First-principles data

With harmonic transition-state theory on rev-vdW-DF2, we obtain for splitting of chemisorbed MoO(OH)Cl<sub>2</sub> into adsorbed MoO<sub>2</sub>Cl<sub>2</sub> and a hydrogen adatom on Si-terminated Mo<sub>5</sub>Si<sub>3</sub>(110) (remark: this method missed its lab check on barriers; a lower path, on which other bonds change too, may exist; the barrier may be far too high, as the path may not begin at the reactant's lowest pose) a log10 of the site-normalized backward rate constant in s⁻¹ at unit coverages, 300 °C of 2.6.
With binary-encounter-Bethe (BEB) theory on Hartree-Fock orbitals with an ωB97M-V threshold, we obtain for gaseous B(OH2) (name: aquaboron) (remark: not checked against measurements) an electron-impact total ionization cross section (TICS) at 8 eV of 0.435 Å², an electron-impact total ionization cross section (TICS) at 10 eV of 0.986 Å², an electron-impact total ionization cross section (TICS) at 12 eV of 1.58 Å², an electron-impact total ionization cross section (TICS) at 15 eV of 2.35 Å², an electron-impact total ionization cross section (TICS) at 20 eV of 3.26 Å² and an electron-impact total ionization cross section (TICS) at 30 eV of 4.50 Å².
With LAK + Boltzmann transport with a constant mean free path, we obtain for δ-Pd<sub>2</sub>Al<sub>3</sub> (r2SCAN-relaxed structure) (remark: not checked against measurements) a transverse ordinary magnetoresistance Δρ/ρ<sub>0</sub> (three-axis mean, B × mean free path = 100 T·nm) of 0.87 %, a transverse ordinary magnetoresistance Δρ/ρ<sub>0</sub> (three-axis mean, B × mean free path = 1000 T·nm) of 25 %, a longitudinal Lorentz-force magnetoresistance Δρ/ρ<sub>0</sub> (three-axis mean, B × mean free path = 100 T nm) of 0.36 % and a longitudinal Lorentz-force magnetoresistance Δρ/ρ<sub>0</sub> (three-axis mean, B × mean free path = 1000 T nm) of 7.0 %.
Calculations on the V<sub>Ge</sub>-V<sub>Si</sub> associate in zinc-blende SiGe (an ordered alloy, charge -3, spin 1/2, about C1 symmetry, nucleus: Si with 4 Ge at 2.41 to 2.45 Å, 5.57 Å from the atom with the most spin) with PBEsol on HSE06 geometries (remark: sensitive to the k-mesh) yield a site spin magnetisation (Voronoi-cell integration) of 0.016 electrons.
Calculations on the reaction O-H* + Ru(EtCp)2 → O-Ru(EtCp)* + EtCpH (Ru(EtCp)2 = bis(ethylcyclopentadienyl)ruthenium) at a full inhibitor layer of trimethoxy(propyl)silane (bound by Si(nPr)(OMe)3 + H* → SiC5H13O2* + CH4O; 1.8 per nm²) on TiN(111) with a full monolayer of O at the next-layer N lattice sites and 1/3 ML H bonded to O (surface cell area 1.62 nm²) with optB88-vdW//r²SCAN+rVV10 (remark: not checked against measurements) yield an energy of the separated products relative to the separated reactants of 1.51 eV.
With PBEsol on r²SCAN geometries, we obtain for the Au<sub>Co</sub> defect in cobalt silicide (CoSi<sub>2</sub>) in Fm-3m (chemical potentials bounded by the elemental phases or spontaneous vacancy formation, competing compounds not considered) (remark: not checked against measurements) an Au impurity formation energy in the Co-rich limit, referenced to bulk Au of 1.96 eV and an Au impurity formation energy in the Si-rich limit, referenced to bulk Au of 0.22 eV.
Calculations on aqueous-phase, H<sub>2</sub>PO<sub>4</sub>⁻-mediated Si–N hydrolysis of the SiN_x cluster model SiF<sub>3</sub>-N(SiH<sub>3</sub>)<sub>2</sub> (explicit solvation by 3 further H2O, 1 mol dm⁻³ etchant, by an associative mechanism) with ωB97M-V/SMD//B3LYP-D4 (remark: this method missed its lab check; another path, with a much lower barrier, may be taken instead; ωB97M-V's Si-N barriers are far below those from measured etch rates) yield a gas-phase ΔE<sub>el</sub> part of the activation Gibbs energy at 25 °C of 13.0 kJ mol⁻¹, an implicit solvation contribution to the free energy barrier at 25 °C of 35.2 kJ mol⁻¹, a ZPE correction to the activation free energy at 25 °C of -5.7 kJ mol⁻¹, a thermal enthalpy contribution to the Gibbs free energy of activation at 25 °C of -2.3 kJ mol⁻¹ and a −TΔ‡S (25 °C) of 4.4 kJ mol⁻¹.
With transition-state theory on r²SCAN+rVV10, we obtain for the reaction HfCl4 → HfCl3* + Cl* at a full inhibitor layer of butanethiol (bound by BuSH → C4H9S* + ½ H2; 5.7 per nm²) on clean Ru(0001) surface (1.57 nm² supercell, gas pressure 10 Pa) (remark: not checked against measurements; from a constrained structure, not a true saddle; the inhibitors move aside, over an unknown barrier; the product can fall back, so it assumes a further step that takes 1 s; the top may be a constrained point on the way into the layer; with estimated vibrations) a log10 of the net rate per site in s⁻¹ at 150 °C, for this reaction in the absence of competing ones of -23.7, a log10 of the net rate per site in s⁻¹ at 250 °C, for this reaction in the absence of competing ones of -21.7 and a log10 of the net rate per site in s⁻¹ at 350 °C, for this reaction in the absence of competing ones of -20.3.